First-principles data

HSE06 hybrid DFT predicts that O_i in a-In-Ga-Zn-O (In:Ga:Zn = 5:1:3) (averaged over sites, Fermi level at EC, chemical potential from ½O2) (remark: a learned potential made the glass; not checked against measurements, and a related check on crystals missed) has an E^f (q = 0) of 0.88 eV and an E^f (q = -2) of -0.53 eV.
rev-vdW-DF2 predicts that N(CH3)2 adsorbed on the Mo(111) surface (remark: this method missed its lab check) has a formation energy taking CH4(g), NH3(g) and H2(g) as reference states of 0.52 eV.
RPBE//rev-vdW-DF2 gives CHCHCHC(CH)CHC on CN/Ru(0001) at a precoverage of 2.0 CN/nm² (1.02 nm² of surface per periodic cell) (remark: the same calculation in rev-vdW-DF2 missed its lab check on clean surfaces) a formation energy with CH4(g) and H2(g) as reference states of 8.87 eV and a change in adsorption energy relative to the clean surface (positive = weaker binding) of 0.21 eV.
HSE06 hybrid DFT predicts that O_i in amorphous InGaZnO4 with a low mass density of 5.24 g/cm³ (EF = Ec, μ = ½E(O2), O_a–O_b peroxo species when q = 0, r(O_a–In) = 2.15, 2.43 Å, r(O_b–In) = 2.15, 2.23 Å) (remark: a learned potential made the glass; not checked against measurements, and a related check on crystals missed; one site in one model; includes a lasting rearrangement of the glass) has an E^f (q = -2) of -1.37 eV.
RPBE//rev-vdW-DF2 gives BHF adsorbed on the Ir(111) surface (remark: the same calculation in rev-vdW-DF2 missed its lab check) a formation energy taking BH3(g), HF(g) and H2(g) as reference states of -1.93 eV.
HSE06 (relaxed in HSE06) predicts that substitutional F at the O site in a-InGaZnO with In:Ga:Zn = 1:3:6 (on a threefold O site with Ga (1.82, 1.90 Å) and Zn (2.02 Å) neighbors in the defect-free host, Fermi energy at the conduction band edge, with respect to ½F2 and ½O2) (remark: a learned potential made the glass; not checked against measurements; one site in one model) has an E^f (q = +1) of -0.75 eV.
rev-vdW-DF2 predicts that SiFI adsorbed on Si-terminated C49-TiSi2(021) (axes a < c < b) (remark: this method missed its lab check) has an E_form using HF, SiH4, HI and H2 gases as references of -2.71 eV.
optB88-vdW//rev-vdW-DF2 predicts that cyclo[C(CC)CCHCHCH]* on Al/Ni-terminated NiAl(110) (remark: the same calculation in rev-vdW-DF2 missed its lab check) has a formation energy with CH4(g) and H2(g) as reference states of 9.55 eV.
r²SCAN+rVV10//rev-vdW-DF2 predicts that Al(CH3)3Cl adsorbed on Rh(211) (remark: the same calculation in rev-vdW-DF2 missed its lab check; a pose with a barely broken bond is lower; some starts fell apart, so it may be short-lived; the slab's lower magnetic state isn't used) has a ΔE_form (ref. Al(s), CH4(g), HCl(g), H2(g)) of -0.98 eV.
rev-vdW-DF2 gives Al(acac)(CH3) adsorbed on Al/Co-terminated CoAl(110) (acac: acetylacetonate) (remark: this method missed its lab check; the program warned about an electronic state) a ΔE_form (ref. Al(s), CH4(g), H2O(g), H2(g)) of 2.08 eV.
r2SCAN meta-GGA gives an O vacancy near the interface of SiO2 on the polar faces of GaN (2.5 Å into the amorphous SiO2 from interface 1, the Ga face, (0001), of GaN against SiO2, at a site bonded to 2 Si, Fermi level at the VBM of GaN, against O2 molecules) (remark: one site in one model; not checked against measurements) a defect formation energy E_f for q = +1 of 5.02 eV and a defect formation energy E_f for q = 0 of 5.37 eV.
RPBE//rev-vdW-DF2 predicts that CH2C(CH2)O adsorbed on the Cu(111) surface (remark: the same calculation in rev-vdW-DF2 missed its lab check) has a formation energy taking CH4(g), H2O(g) and H2(g) as reference states of 5.10 eV.
rev-vdW-DF2 gives Al(acac)I adsorbed on Al/Rh-terminated RhAl(110) (acac: acetylacetonate) (remark: this method missed its lab check; a pose with a barely broken bond is lower; some starts fell apart, so it may be short-lived) a formation energy with Al(s), CH4(g), H2O(g), HI(g) and H2(g) as reference species of 0.30 eV.
optB88-vdW//rev-vdW-DF2 gives the CH2CHCH2 adsorbate on the silicon-terminated (111) face of CoSi2 already covered by 16.1 additional silicon atoms per square nanometer (1.12 nm² of surface per periodic cell) (remark: the same calculation in rev-vdW-DF2 missed its lab check on clean surfaces) a formation energy with CH4(g) and H2(g) as reference states of 1.98 eV and a change in adsorption energy relative to the clean surface (positive = weaker binding) of -0.55 eV.